Relaxed structures from a DFT study of these cases:
- a Si dangling bond (backed by three Si) with B in place of the Si near the interface of nitrided SiO2 on Si(001)
- a Si dangling bond (backed by three Si) near the interface of nitrided SiO2 on Si(001)

They can include metastable forms and reference structures, such as a clean host or a free molecule. Learned potentials proposed many of the starting structures, and made any amorphous part.

A periodic cell (BH4N9O79Si168, charge -2), relaxed in r2SCAN:
261
Lattice="12.1738 0 0 0 12.1738 0 0.1774 0.0424 29.7856" pbc="T T T"
O 0.752 5.753 0.128
O 4.866 9.833 0.151
O 7.217 2.581 0.288
Si 10.698 11.707 0.338
Si 1.616 0.277 0.372
Si 8.765 3.034 0.562
O 1.293 3.384 0.627
Si 4.037 5.364 0.558
Si 10.769 7.862 0.599
Si 6.364 10.347 0.609
Si 5.786 1.903 0.67
Si 8.494 6.981 0.732
Si 3.422 9.266 0.724
Si 0.073 6.321 1.562
Si 9.792 1.243 1.735
Si 1.413 2.193 1.751
Si 10.946 9.857 1.806
Si 4.86 3.649 1.912
Si 8.617 4.95 1.887
Si 3.761 7.276 1.875
Si 7.352 8.629 1.906
Si 6.11 0.021 1.998
Si 2.424 10.923 1.968
Si 11.646 1.825 3.1
Si 10.563 5.429 3.094
Si 1.841 6.739 3.124
Si 8.03 0.6 3.222
Si 6.746 4.309 3.206
Si 5.562 7.903 3.246
Si 9.172 9.265 3.248
Si 0.598 10.288 3.245
Si 3.08 2.955 3.254
Si 4.248 11.626 3.302
Si 0.037 0.011 4.533
Si 7.383 2.459 4.542
Si 11.055 3.635 4.528
Si 2.435 4.869 4.491
Si 9.86 7.31 4.457
Si 6.154 6.092 4.611
Si 1.255 8.49 4.589
Si 4.905 9.743 4.574
Si 3.703 1.231 4.693
Si 8.584 11.009 4.667
Si 9.21 3.067 5.902
Si 0.663 4.262 5.917
Si 4.276 5.472 5.891
Si 8.031 6.708 5.886
Si 11.606 7.904 5.928
Si 3.091 9.117 5.933
Si 6.729 10.364 5.95
Si 1.839 0.604 5.959
Si 5.577 1.846 5.958
Si 10.432 11.597 5.973
Si 9.805 1.254 7.296
Si 1.262 2.454 7.299
Si 4.922 3.675 7.29
Si 8.607 4.891 7.276
Si 0.049 6.085 7.281
Si 3.696 7.286 7.286
Si 7.375 8.517 7.269
Si 11.022 9.734 7.298
Si 2.476 10.94 7.292
Si 6.145 12.182 7.316
Si 6.757 4.297 8.64
Si 5.538 7.9 8.633
Si 7.985 0.616 8.652
Si 11.62 1.855 8.666
Si 3.095 3.054 8.658
Si 10.419 5.496 8.662
Si 1.871 6.692 8.657
Si 9.184 9.131 8.653
Si 0.675 10.324 8.665
Si 4.302 11.567 8.651
Si 3.689 1.218 10.004
Si 7.369 2.455 9.986
Si 11.043 3.688 10.028
Si 2.512 4.888 10.037
Si 6.15 6.107 10.038
Si 9.785 7.31 10.042
Si 1.265 8.497 10.042
Si 4.901 9.723 9.999
Si 8.576 10.954 10.012
Si 0.068 12.172 9.988
Si 5.532 1.84 11.319
Si 9.202 3.08 11.339
Si 6.724 10.346 11.346
Si 10.431 11.557 11.336
Si 1.871 0.592 11.376
Si 0.702 4.263 11.408
Si 4.328 5.525 11.421
Si 7.966 6.693 11.427
Si 11.604 7.921 11.412
Si 3.082 9.122 11.399
Si 9.862 1.245 12.621
Si 4.987 3.664 12.704
Si 6.077 12.173 12.668
Si 1.355 2.427 12.756
Si 8.566 4.833 12.784
Si 12.218 6.081 12.76
Si 3.71 7.352 12.832
Si 7.332 8.543 12.752
Si 10.994 9.767 12.766
Si 2.423 10.934 12.76
Si 7.97 0.671 13.85
Si 11.671 1.803 14.037
Si 3.24 2.997 14.089
Si 10.416 5.401 14.129
Si 9.15 9.189 14.101
Si 4.26 11.586 14.074
Si 6.761 4.178 14.17
Si 1.824 6.725 14.151
Si 5.556 7.984 14.211
Si 0.601 10.364 14.193
Si 8.512 11.136 15.3
Si 7.245 2.23 15.449
Si 2.521 4.825 15.365
Si 9.771 7.279 15.366
Si 12.232 0.066 15.545
Si 3.96 1.232 15.513
Si 11.023 3.541 15.484
Si 6.143 6.03 15.489
Si 1.171 8.528 15.588
Si 4.957 9.901 15.556
B 5.833 1.058 16.203
Si 9.302 2.395 16.635
Si 6.54 11.396 16.619
Si 1.948 0.95 16.742
Si 0.865 3.862 16.703
Si 4.153 5.824 16.723
Si 7.9 6.987 16.706
Si 10.122 12.192 16.66
Si 3.183 8.896 16.784
Si 11.358 8.084 16.864
H 10.767 9.449 16.94
O 7.241 8.517 16.965
O 3.683 7.357 17.052
O 1.404 2.419 17.297
O 0.7 4.896 17.964
O 2.32 12.182 18.049
O 9.037 3.233 18.084
O 4.226 5.172 18.229
N 9.949 11.373 18.228
N 7.15 10.886 18.296
Si 7.028 9.18 18.443
N 2.992 9.499 18.436
O 0.403 10.49 18.375
Si 1.943 10.808 18.811
Si 8.379 6.753 19.008
O 5.569 8.773 18.991
Si 8.446 11.705 19.056
Si 11.173 7.494 19.213
Si 11.179 10.608 19.183
O 8.188 1.132 19.306
O 8.129 8.362 19.356
Si 8.372 2.734 19.471
Si 0.823 5.252 19.529
O 7.11 5.947 19.601
Si 4.078 8.764 19.579
Si 3.8 5.616 19.73
N 9.918 6.247 19.674
O 0.408 6.82 19.716
O 6.902 3.356 19.831
O 3.728 7.22 19.949
N 10.951 9.045 20.034
O 2.324 5.021 20.084
O 11.863 4.386 20.304
O 1.94 11.018 20.421
O 11.322 11.72 20.383
Si 6.53 4.774 20.53
O 8.73 11.174 20.579
Si 10.338 4.839 20.69
O 4.93 4.944 20.69
N 9.373 3.333 20.782
O 4.055 9.639 20.959
Si 10.053 11.691 21.391
Si 2.911 10.57 21.626
Si 10.715 9.039 21.759
O 7.321 4.978 21.942
O 9.804 0.913 22.075
O 10.46 5.365 22.25
O 9.416 8.195 22.23
Si 9.289 2.418 22.279
O 3.458 11.938 22.3
O 10.442 10.514 22.409
O 12.018 8.499 22.569
O 2.175 9.694 22.762
O 7.828 2.245 23.018
O 5.835 0.503 23.074
O 10.356 3.02 23.324
Si 7.044 5.637 23.385
Si 4.297 0.311 23.549
Si 10.968 4.496 23.522
O 5.445 5.539 23.479
O 0.405 4.442 23.605
O 7.443 7.2 23.551
Si 0.935 9.111 23.595
Si 8.747 8.162 23.711
Si 6.98 1.228 23.969
O 2.887 5.234 23.994
O 3.843 1.765 24.146
O 8.382 9.641 24.302
O 7.78 4.763 24.539
O 0.37 10.284 24.546
O 7.915 0.072 24.557
Si 4.359 5.427 24.635
H 9.678 7.537 24.643
O 1.394 7.907 24.574
Si 1.561 4.638 24.707
O 4.155 11.392 24.738
O 10.363 5.03 24.92
Si 8.729 10.992 25.143
O 10.284 11.448 25.075
O 6.177 1.954 25.222
Si 4.619 2.451 25.427
O 1.87 3.291 25.539
O 4.649 4.074 25.481
O 4.491 6.783 25.508
Si 8.964 4.625 25.642
Si 11.657 10.911 25.726
O 1.1 5.652 25.855
Si 0.879 7.224 25.947
O 5.351 9.381 25.891
Si 4.354 10.649 26.143
O 11.482 7.416 26.227
O 9.044 3.127 26.253
Si 5.248 7.854 26.465
O 0.349 12.04 26.486
O 2.973 10.005 26.713
O 8.363 10.759 26.699
O 6.723 7.342 26.797
N 3.766 2.036 26.888
O 8.697 5.636 26.853
O 11.25 9.86 26.877
Si 2.282 2.926 27.068
O 1.68 7.791 27.217
O 9.199 8.184 27.242
O 4.854 11.744 27.244
Si 10.798 8.389 27.316
O 10.792 1.476 27.464
Si 8.133 6.997 27.489
Si 9.389 2.252 27.585
O 1.143 2.013 27.718
Si 2.853 8.74 27.734
Si 12.237 0.831 27.762
H 7.262 1.334 27.814
O 4.279 7.951 27.762
N 8.228 1.034 27.85
Si 4.205 0.842 28.046
O 2.336 4.236 28.043
Si 8.444 11.534 28.121
O 9.537 3.298 28.832
O 11.334 8.087 28.793
O 9.87 11.315 28.885
O 2.939 0.404 28.957
O 5.341 1.479 29.005
O 7.298 10.831 29.019
O 7.925 6.785 29.06
H 5.113 5.597 29.172
O 2.553 9.183 29.241
N 0.211 0.097 29.339
Si 2.095 4.683 29.608

A periodic cell (BH4N9O79Si168, charge -1, net moment 1 μB), relaxed in r2SCAN:
261
Lattice="12.1738 0 0 0 12.1738 0 0.1774 0.0424 29.7856" pbc="T T T"
O 0.743 5.756 0.13
O 4.86 9.835 0.161
O 7.213 2.582 0.303
Si 10.693 11.71 0.333
Si 1.611 0.279 0.37
Si 8.763 3.038 0.559
O 1.286 3.395 0.641
Si 4.03 5.369 0.555
Si 10.764 7.87 0.598
Si 6.359 10.353 0.607
Si 5.78 1.904 0.667
Si 8.485 6.983 0.732
Si 3.414 9.268 0.72
Si 0.073 6.329 1.56
Si 9.79 1.247 1.735
Si 1.41 2.196 1.753
Si 10.942 9.865 1.811
Si 4.854 3.652 1.907
Si 8.611 4.952 1.889
Si 3.756 7.28 1.875
Si 7.347 8.634 1.905
Si 6.104 0.024 2
Si 2.42 10.925 1.967
Si 11.642 1.827 3.105
Si 10.561 5.428 3.093
Si 1.839 6.742 3.126
Si 8.026 0.603 3.221
Si 6.739 4.31 3.203
Si 5.558 7.906 3.245
Si 9.165 9.273 3.25
Si 0.596 10.29 3.248
Si 3.079 2.957 3.255
Si 4.242 11.629 3.302
Si 0.036 0.012 4.537
Si 7.38 2.462 4.539
Si 11.056 3.636 4.527
Si 2.431 4.871 4.492
Si 9.859 7.315 4.451
Si 6.151 6.093 4.606
Si 1.254 8.494 4.59
Si 4.901 9.747 4.574
Si 3.702 1.233 4.693
Si 8.58 11.015 4.666
Si 9.209 3.066 5.898
Si 0.663 4.264 5.919
Si 4.273 5.474 5.889
Si 8.03 6.707 5.878
Si 11.605 7.905 5.926
Si 3.091 9.12 5.933
Si 6.726 10.365 5.948
Si 1.839 0.607 5.96
Si 5.576 1.847 5.956
Si 10.431 11.598 5.97
Si 6.144 0.01 7.315
Si 9.807 1.256 7.295
Si 1.264 2.456 7.301
Si 4.921 3.677 7.286
Si 8.608 4.893 7.275
Si 0.05 6.088 7.285
Si 3.696 7.287 7.285
Si 7.378 8.519 7.265
Si 11.022 9.736 7.298
Si 2.477 10.943 7.292
Si 7.987 0.615 8.648
Si 6.758 4.298 8.634
Si 5.542 7.898 8.63
Si 4.304 11.568 8.649
Si 11.621 1.856 8.666
Si 3.098 3.055 8.655
Si 10.418 5.499 8.663
Si 1.874 6.692 8.657
Si 9.185 9.131 8.652
Si 0.676 10.324 8.664
Si 3.692 1.219 10.001
Si 7.373 2.454 9.977
Si 11.045 3.69 10.025
Si 2.513 4.887 10.036
Si 6.154 6.106 10.035
Si 9.786 7.312 10.04
Si 1.266 8.5 10.042
Si 4.906 9.722 9.995
Si 8.579 10.954 10.008
Si 0.069 12.174 9.985
Si 5.535 1.84 11.315
Si 9.203 3.081 11.333
Si 6.731 10.339 11.342
Si 10.431 11.555 11.336
Si 1.876 0.592 11.373
Si 0.705 4.262 11.406
Si 4.331 5.523 11.419
Si 7.97 6.691 11.425
Si 11.605 7.919 11.412
Si 3.089 9.119 11.399
Si 9.861 1.247 12.62
Si 4.991 3.662 12.702
Si 6.088 12.172 12.655
Si 1.357 2.424 12.752
Si 8.573 4.833 12.782
Si 12.221 6.079 12.76
Si 3.715 7.349 12.831
Si 7.337 8.54 12.752
Si 10.998 9.765 12.767
Si 2.431 10.933 12.756
Si 7.978 0.668 13.849
Si 11.671 1.802 14.037
Si 3.244 2.993 14.085
Si 10.419 5.4 14.13
Si 1.831 6.722 14.147
Si 9.155 9.182 14.101
Si 4.265 11.578 14.059
Si 6.767 4.176 14.167
Si 5.561 7.977 14.208
Si 0.613 10.358 14.192
Si 8.521 11.132 15.297
Si 7.262 2.231 15.445
Si 2.525 4.823 15.361
Si 9.776 7.276 15.369
Si 12.237 0.061 15.54
Si 3.967 1.224 15.51
Si 11.025 3.539 15.485
Si 6.152 6.027 15.489
Si 1.179 8.521 15.59
Si 4.966 9.898 15.55
B 5.84 1.074 16.248
Si 9.307 2.396 16.641
Si 6.557 11.388 16.627
Si 1.958 0.936 16.744
Si 0.873 3.858 16.702
Si 4.159 5.821 16.722
Si 7.906 6.986 16.712
Si 10.125 12.185 16.664
Si 3.189 8.898 16.788
Si 11.365 8.082 16.866
H 10.78 9.451 16.92
O 3.698 7.36 17.032
O 7.244 8.516 16.963
O 1.418 2.411 17.277
O 0.71 4.886 17.962
O 2.326 12.172 18.048
O 9.041 3.233 18.084
O 4.223 5.172 18.226
N 9.95 11.366 18.227
N 7.152 10.883 18.295
Si 7.029 9.175 18.445
N 2.994 9.495 18.437
O 0.404 10.489 18.373
Si 1.943 10.801 18.817
Si 8.382 6.751 19.015
O 5.568 8.773 18.987
Si 8.45 11.704 19.058
Si 11.176 7.492 19.219
Si 11.182 10.604 19.188
O 8.19 1.131 19.294
O 8.131 8.361 19.356
Si 8.375 2.733 19.474
Si 0.826 5.247 19.53
O 7.112 5.944 19.598
Si 4.08 8.761 19.584
Si 3.801 5.611 19.731
N 9.922 6.247 19.673
O 0.413 6.816 19.708
O 6.905 3.354 19.827
O 3.73 7.216 19.943
N 10.954 9.042 20.036
O 2.326 5.016 20.084
O 11.863 4.382 20.298
O 1.939 11.01 20.424
O 11.321 11.72 20.381
Si 6.532 4.77 20.532
O 8.732 11.174 20.579
Si 10.34 4.835 20.691
O 4.932 4.939 20.687
N 9.374 3.331 20.783
O 4.055 9.636 20.961
Si 10.054 11.691 21.394
Si 2.911 10.567 21.632
Si 10.716 9.037 21.765
O 7.321 4.978 21.942
O 9.802 0.914 22.074
O 10.463 5.364 22.248
O 9.415 8.195 22.23
Si 9.286 2.418 22.283
O 3.456 11.936 22.3
O 10.444 10.513 22.41
O 12.019 8.497 22.572
O 2.176 9.691 22.767
O 7.824 2.245 23.017
O 5.832 0.503 23.076
O 10.353 3.021 23.326
Si 7.039 5.638 23.386
Si 10.968 4.496 23.523
O 5.441 5.538 23.479
O 7.438 7.201 23.548
Si 4.294 0.312 23.55
O 0.404 4.441 23.606
Si 0.935 9.108 23.6
Si 8.742 8.162 23.711
Si 6.977 1.229 23.97
O 2.884 5.234 23.999
O 3.84 1.766 24.148
O 8.379 9.642 24.301
O 7.776 4.766 24.54
O 0.368 10.281 24.55
O 7.915 0.075 24.558
Si 4.356 5.427 24.637
H 9.672 7.536 24.645
O 1.393 7.905 24.579
Si 1.557 4.637 24.709
O 4.15 11.394 24.741
O 10.361 5.035 24.919
Si 8.726 10.993 25.142
O 10.282 11.446 25.079
O 6.175 1.954 25.225
Si 4.617 2.452 25.427
O 1.865 3.289 25.543
O 4.647 4.075 25.484
O 4.49 6.782 25.512
Si 8.963 4.63 25.64
Si 11.655 10.91 25.728
O 1.093 5.649 25.859
O 5.346 9.381 25.893
Si 0.875 7.22 25.951
Si 4.348 10.649 26.143
O 11.478 7.416 26.231
O 9.043 3.132 26.252
Si 5.243 7.854 26.467
O 0.345 12.042 26.488
O 2.966 10.004 26.714
O 8.356 10.761 26.699
O 6.719 7.345 26.804
N 3.763 2.037 26.89
O 8.697 5.64 26.853
O 11.249 9.864 26.885
Si 2.279 2.925 27.069
O 1.674 7.786 27.223
O 4.847 11.741 27.25
O 9.195 8.189 27.25
Si 10.794 8.392 27.317
O 10.79 1.48 27.474
Si 8.131 6.999 27.487
Si 9.386 2.257 27.583
O 1.144 2.012 27.728
Si 2.847 8.738 27.732
Si 12.235 0.834 27.761
H 7.259 1.336 27.79
O 4.274 7.952 27.766
N 8.225 1.039 27.852
Si 4.202 0.842 28.044
O 2.33 4.235 28.048
Si 8.437 11.539 28.117
O 9.531 3.303 28.832
O 11.329 8.09 28.797
O 9.86 11.317 28.889
O 2.94 0.408 28.966
O 5.339 1.478 29.006
O 7.292 10.839 29.021
O 7.926 6.782 29.061
H 5.111 5.607 29.175
O 2.546 9.184 29.242
N 0.207 0.097 29.343
Si 2.088 4.686 29.606

A periodic cell (BH4N9O79Si168, charge +1, net moment 1 μB), relaxed in r2SCAN:
261
Lattice="12.1738 0 0 0 12.1738 0 0.1774 0.0424 29.7856" pbc="T T T"
O 0.754 5.76 0.135
O 4.871 9.839 0.173
O 7.225 2.581 0.323
Si 10.704 11.718 0.325
Si 1.622 0.279 0.36
Si 4.04 5.374 0.545
Si 8.774 3.043 0.553
O 1.299 3.399 0.642
Si 10.774 7.879 0.593
Si 6.369 10.36 0.601
Si 5.788 1.906 0.66
Si 8.494 6.991 0.726
Si 3.42 9.272 0.713
Si 0.085 6.337 1.555
Si 9.804 1.254 1.741
Si 1.421 2.202 1.751
Si 10.948 9.873 1.815
Si 4.864 3.662 1.908
Si 8.62 4.959 1.893
Si 3.764 7.281 1.877
Si 7.356 8.639 1.91
Si 6.112 0.029 2.008
Si 2.428 10.931 1.97
Si 11.655 1.833 3.105
Si 10.57 5.434 3.09
Si 1.847 6.75 3.123
Si 8.037 0.609 3.217
Si 6.749 4.314 3.199
Si 5.563 7.912 3.243
Si 9.174 9.28 3.249
Si 0.603 10.299 3.246
Si 3.092 2.962 3.252
Si 4.25 11.631 3.302
Si 0.045 0.02 4.543
Si 7.388 2.468 4.544
Si 11.068 3.644 4.53
Si 2.439 4.878 4.493
Si 9.867 7.317 4.455
Si 6.159 6.098 4.607
Si 1.263 8.499 4.592
Si 4.909 9.75 4.581
Si 3.709 1.24 4.695
Si 8.588 11.021 4.67
Si 9.222 3.071 5.895
Si 0.674 4.271 5.921
Si 4.281 5.48 5.884
Si 8.038 6.711 5.876
Si 11.614 7.911 5.925
Si 3.094 9.127 5.936
Si 6.735 10.372 5.948
Si 1.848 0.613 5.962
Si 5.585 1.849 5.954
Si 10.44 11.602 5.97
Si 6.152 0.015 7.318
Si 9.816 1.261 7.298
Si 1.272 2.462 7.305
Si 4.927 3.681 7.283
Si 8.616 4.897 7.276
Si 0.061 6.096 7.292
Si 3.703 7.292 7.286
Si 7.387 8.522 7.266
Si 11.031 9.741 7.3
Si 2.481 10.951 7.299
Si 7.996 0.619 8.645
Si 6.766 4.301 8.627
Si 5.549 7.902 8.624
Si 9.196 9.132 8.647
Si 4.312 11.572 8.649
Si 11.63 1.862 8.668
Si 3.106 3.064 8.653
Si 10.425 5.504 8.662
Si 1.885 6.702 8.662
Si 0.678 10.332 8.672
Si 3.699 1.226 9.996
Si 7.381 2.458 9.972
Si 11.052 3.695 10.027
Si 2.521 4.894 10.037
Si 6.163 6.109 10.029
Si 9.796 7.318 10.039
Si 4.914 9.724 9.99
Si 8.592 10.956 10
Si 0.07 12.183 9.997
Si 1.277 8.512 10.051
Si 5.542 1.85 11.305
Si 9.205 3.091 11.33
Si 6.747 10.326 11.325
Si 10.426 11.561 11.348
Si 1.886 0.606 11.371
Si 0.711 4.273 11.405
Si 4.341 5.533 11.412
Si 7.979 6.695 11.418
Si 11.615 7.921 11.413
Si 3.106 9.13 11.408
Si 9.856 1.263 12.631
Si 6.102 12.165 12.618
Si 1.356 2.432 12.746
Si 4.997 3.669 12.692
Si 7.35 8.539 12.748
Si 8.586 4.845 12.776
Si 12.228 6.084 12.764
Si 3.726 7.351 12.83
Si 11.014 9.768 12.766
Si 2.442 10.954 12.76
Si 7.972 0.634 13.847
Si 11.677 1.806 14.043
Si 4.31 11.558 14.046
Si 3.245 3.019 14.071
Si 10.427 5.403 14.136
Si 1.842 6.728 14.148
Si 9.174 9.159 14.097
Si 6.77 4.203 14.152
Si 5.578 7.964 14.205
Si 0.63 10.355 14.198
Si 8.553 11.108 15.291
Si 7.298 2.272 15.429
Si 2.53 4.833 15.362
Si 9.793 7.273 15.383
Si 12.245 0.057 15.536
Si 3.956 1.237 15.482
Si 11.034 3.541 15.488
Si 6.171 6.033 15.504
Si 4.982 9.878 15.549
Si 1.191 8.519 15.593
B 5.873 1.051 16.144
Si 6.601 11.318 16.629
Si 9.337 2.379 16.66
Si 0.889 3.855 16.71
Si 4.169 5.819 16.734
Si 7.924 6.992 16.735
Si 10.138 12.17 16.68
Si 1.961 0.911 16.756
Si 3.194 8.896 16.808
Si 11.381 8.083 16.88
H 10.798 9.454 16.909
O 3.717 7.362 17.02
O 7.256 8.523 16.976
O 1.455 2.402 17.255
O 0.731 4.872 17.969
O 2.354 12.156 18.046
O 9.049 3.228 18.079
O 4.224 5.167 18.229
N 9.954 11.354 18.229
N 7.157 10.885 18.298
N 2.999 9.486 18.447
O 0.41 10.5 18.372
Si 7.033 9.169 18.468
Si 1.949 10.793 18.833
Si 8.394 6.755 19.04
O 5.568 8.777 18.989
Si 8.46 11.708 19.07
Si 11.189 7.491 19.235
Si 11.193 10.599 19.202
O 8.185 1.136 19.265
O 8.137 8.367 19.375
Si 8.386 2.737 19.482
Si 0.837 5.24 19.541
O 7.119 5.943 19.598
Si 4.084 8.756 19.605
Si 3.809 5.604 19.745
N 9.934 6.249 19.679
O 0.429 6.812 19.703
O 6.914 3.358 19.815
O 3.738 7.209 19.944
N 10.966 9.041 20.043
O 2.336 5.006 20.091
O 11.868 4.376 20.294
O 1.944 11.007 20.432
O 11.322 11.727 20.381
Si 6.544 4.769 20.54
O 8.737 11.182 20.584
Si 10.35 4.832 20.703
O 4.944 4.931 20.688
N 9.382 3.329 20.784
O 4.062 9.64 20.968
Si 10.063 11.695 21.406
Si 2.919 10.572 21.649
Si 10.727 9.036 21.78
O 7.335 4.979 21.943
O 9.807 0.921 22.072
O 9.424 8.196 22.233
Si 9.29 2.423 22.296
O 10.474 5.366 22.25
O 3.463 11.946 22.3
O 10.455 10.516 22.413
O 12.035 8.497 22.572
O 2.187 9.69 22.775
O 7.827 2.251 23.016
O 5.838 0.508 23.077
O 10.359 3.028 23.331
Si 7.045 5.641 23.39
Si 10.979 4.501 23.532
O 5.447 5.533 23.476
O 7.44 7.205 23.541
Si 4.3 0.322 23.553
O 0.414 4.445 23.605
Si 0.947 9.107 23.61
Si 8.744 8.165 23.715
Si 6.982 1.233 23.974
O 2.892 5.238 24.001
O 3.849 1.777 24.148
O 8.385 9.648 24.298
O 7.786 4.773 24.542
O 7.926 0.083 24.557
Si 4.365 5.431 24.638
O 1.403 7.903 24.586
O 0.374 10.28 24.553
Si 1.566 4.639 24.711
H 9.671 7.538 24.651
O 4.152 11.403 24.742
O 10.37 5.044 24.923
Si 8.732 10.997 25.14
O 10.289 11.449 25.08
O 6.184 1.957 25.23
Si 4.627 2.46 25.427
O 1.87 3.289 25.543
O 4.655 4.082 25.491
O 4.502 6.787 25.509
Si 8.972 4.639 25.642
Si 11.663 10.915 25.729
O 1.097 5.647 25.864
O 5.352 9.387 25.891
Si 0.883 7.219 25.956
Si 4.354 10.653 26.14
O 11.485 7.422 26.235
O 9.055 3.138 26.251
Si 5.252 7.861 26.464
O 0.355 12.048 26.487
O 2.971 10.01 26.715
O 8.36 10.765 26.698
O 6.728 7.355 26.808
N 3.773 2.041 26.891
O 8.706 5.645 26.859
O 11.257 9.875 26.893
Si 2.289 2.928 27.066
O 1.682 7.785 27.229
O 9.205 8.196 27.264
Si 10.804 8.401 27.316
O 4.858 11.742 27.251
O 10.801 1.488 27.487
Si 8.139 7.005 27.487
Si 9.396 2.264 27.577
H 7.27 1.337 27.724
O 1.161 2.015 27.74
Si 2.855 8.741 27.727
Si 12.248 0.841 27.754
N 8.233 1.048 27.848
O 4.284 7.959 27.767
Si 4.212 0.844 28.038
O 2.341 4.239 28.046
Si 8.444 11.548 28.11
O 9.538 3.31 28.832
O 11.343 8.102 28.8
O 9.863 11.331 28.895
O 2.954 0.405 28.97
O 5.345 1.48 29.009
O 7.301 10.848 29.024
O 7.931 6.787 29.065
H 5.132 5.615 29.175
O 2.554 9.188 29.242
N 0.218 0.101 29.344
Si 2.096 4.69 29.599
